formula, space group, case, functional, remark, result
Sn2TaSb3O12, P1, -, HSE06, -, hole conductivity effective mass (directional harmonic mean) 1.345 m_0; alloy formation enthalpy from the C2/c parent compounds SnSb2O6 and SnTa2O6 -13.80 meV/atom
K3RbCdAs2, R3m, -, MN15-L, -, hole conductivity effective mass (directional harmonic mean) 1.855 m_0
BeAg2PbS4, I-4, -, r2SCAN, doubtful, hole conductivity effective mass (directional harmonic mean) 0.821 m_0
YAgSeS, P3m1, 1 + 1 superlattice, r2SCAN, -, hole conductivity effective mass (directional harmonic mean) 0.434 m_0; highest Gamma-point phonon wavenumber of the calculated cell 238.3 cm-1
GaAl4P5, Imm2, -, r²SCAN+D4, -, hole conductivity effective mass (directional harmonic mean) 0.339 m_0
CaTiSnO5, C2/c, -, PBEsol, -, hole conductivity effective mass (directional harmonic mean) 1.825 m_0; highest Gamma-point phonon wavenumber of the calculated cell 809.9 cm-1
HfGeO4, P-421m, -, BLYP, -, hole conductivity effective mass (directional harmonic mean) 2.029 m_0
BaAlInSe2Te2, Ama2, -, PBEsol, -, hole conductivity effective mass (directional harmonic mean) 0.704 m_0; Voigt–Reuss–Hill shear modulus 12.69 GPa; Hill-averaged Young's modulus 32.44 GPa; highest Gamma-point phonon wavenumber of the calculated cell 340.4 cm-1; alloy formation enthalpy from the Cccm parent compounds BaAl2Se2Te2 and BaIn2Se2Te2 4.004 meV/atom; ν (Hill average) 0.278
Hg3Zn5S7Se, P3m1, -, optB88-vdW, -, hole conductivity effective mass (directional harmonic mean) 0.271 m_0
Sr3Ca3PbS8, R-3m, -, PBEsol, doubtful: the gap is so narrow that the bands may be inverted, hole conductivity effective mass (directional harmonic mean) 0.434 m_0
CsCd2GaSe4, I-42m, -, r2SCAN, doubtful, hole conductivity effective mass (directional harmonic mean) 0.378 m_0
Li4Mg2ZnCdAs4, I-42m, -, SCAN, -, hole conductivity effective mass (directional harmonic mean) 0.231 m_0; alloy formation enthalpy from the P-4m2 parent compounds Li2MgZnAs2 and Li2MgCdAs2 -0.592 meV/atom
InSiTe3, C2/m, -, r²SCAN+rVV10, -, hole conductivity effective mass (directional harmonic mean) 0.415 m_0
SrAg2Te2, P-3m1, -, LDA (VWN), -, hole conductivity effective mass (directional harmonic mean) 0.170 m_0
Cs2NaRhCl6, P-3m1, -, HSE06, doubtful, hole conductivity effective mass (directional harmonic mean) 3.686 m_0
AuAgF6, R-3, -, r2SCAN, doubtful, hole conductivity effective mass (directional harmonic mean) 0.546 m_0
Ba3SrBi2O, Immm, -, r²SCAN+rVV10, -, hole conductivity effective mass (directional harmonic mean) 0.223 m_0
Sr4N2HI, R-3m, -, HSE06, doubtful, hole conductivity effective mass (directional harmonic mean) 3.748 m_0
CaIn2O4, P21/m, -, r²SCAN+D4, -, hole conductivity effective mass (directional harmonic mean) 1.850 m_0
AlSiO3, P-31m, -, r2SCAN, -, hole conductivity effective mass (directional harmonic mean) 0.852 m_0
MgInAlO4, R3m, -, r²SCAN+rVV10, -, hole conductivity effective mass (directional harmonic mean) 2.516 m_0
RbClF, I4/mmm, -, PBEsol, doubtful, hole conductivity effective mass (directional harmonic mean) 3.456 m_0
HfTeCl2, R3m, -, LDA+SOC, -, hole conductivity effective mass (directional harmonic mean) 0.556 m_0
Na3InP2, Ibam, -, HLE17, -, hole conductivity effective mass (directional harmonic mean) 0.564 m_0
BaKAuF6, C2, -, r2SCAN, doubtful, hole conductivity effective mass (directional harmonic mean) 5.004 m_0
LiYC, F-43m, -, TASK, -, hole conductivity effective mass (directional harmonic mean) 0.848 m_0
CaInGaTe4, I-4, -, TASK, -, hole conductivity effective mass (directional harmonic mean) 0.505 m_0
Ba2BiSbO5, P21, -, r2SCAN, doubtful, hole conductivity effective mass (directional harmonic mean) 2.275 m_0
PbBiO2F, P21/m, -, r2SCAN, doubtful, hole conductivity effective mass (directional harmonic mean) 1.962 m_0
Cd6Zn2SSe7, P3m1, -, PBEsol, -, hole conductivity effective mass (directional harmonic mean) 0.215 m_0
Sr2SnSiO6, P21, -, r²SCAN+rVV10, -, hole conductivity effective mass (directional harmonic mean) 3.060 m_0
Cu2AlGaI8, C2, -, BEEF-vdW, doubtful, hole conductivity effective mass (directional harmonic mean) 1.570 m_0